First-principles data

Calculations on VAlGa₂O₆ [C2/c] with r2SCAN+U and HSE06 yield a strongest infrared line of 631 cm-1, a strongest infrared line's intensity of 1100 km/mol, a total infrared intensity of 7350 km/mol and a highest polar longitudinal frequency of 827 cm-1.
With r2SCAN+U, we obtain for Ba3CoSb2O9 [P63/mmc] a rms displacement along one axis at 0 K (Ba) of 0.038 Å, a rms displacement along one axis at 0 K (Co) of 0.040 Å, a rms displacement along one axis at 0 K (Sb) of 0.030 Å and a rms displacement along one axis at 0 K (O) of 0.062 Å.
Calculations on conduction electrons in GaCuSe₂ [P3m1] with r2SCAN + spin-orbit coupling (remark: The undoped crystal's own electrons and holes change the coefficient by 10 μV/K or more up to 10²⁰ per cm³ at 300 K, up to 10²⁰ at 600 K and up to 10²¹ at 900 K, and the second set's often at heavier doping and lower temperature too. Those values hang on the overlap, and on giving electrons and holes the same relaxation time. r2SCAN can close a real gap. HSE06 gives these bands no gap) yield a highest power factor over relaxation time (300 K) of 6.5 ×10¹⁰ W/(m K² s), a highest power factor over relaxation time (600 K) of 23 ×10¹⁰ W/(m K² s) and a highest power factor over relaxation time (900 K) of 46 ×10¹⁰ W/(m K² s).
With r2SCAN meta-GGA, we obtain for SnZr₃O₈ [P4̄3m] a largest longitudinal e of 2.26 C/m², a largest longitudinal d of 38.9 pC/N, a largest shear d of 67.3 pC/N, a size of hydrostatic d of 0.0 pC/N, a largest longitudinal g of 87.5 mV m/N and a largest thickness coupling k2 of 5.8 %.
With r2SCAN meta-GGA, we obtain for CuLuO₂ [R3̄m] a rms displacement at 298 K (Lu, c) of 0.106 Å, a rms displacement at 298 K (Lu, perpendicular to c) of 0.065 Å, a rms displacement at 298 K (Cu, c) of 0.072 Å, a rms displacement at 298 K (Cu, perpendicular to c) of 0.134 Å, a rms displacement at 298 K (O, c) of 0.076 Å and a rms displacement at 298 K (O, perpendicular to c) of 0.086 Å.
Calculations on Al₂CaS₄ [Fddd] (600 K) with r2SCAN meta-GGA yield a median speed (heat carriers along the best direction) of 2.4 km/s and a median lifetime (heat carriers along the best direction) of 2.8 ps.
With HSE06 + spin-orbit coupling, we obtain for holes in the valence band of In₃AsS₃ [Cm] a highest power factor over relaxation time (300 K) of 14 ×10¹⁰ W/(m K² s), a highest power factor over relaxation time (600 K) of 25 ×10¹⁰ W/(m K² s) and a highest power factor over relaxation time (900 K) of 31 ×10¹⁰ W/(m K² s).
Calculations on Ba2GdCl7 [P21/c] with r2SCAN+rVV10 yield an isochoric specific heat at 298 K of 0.351 J/(g K).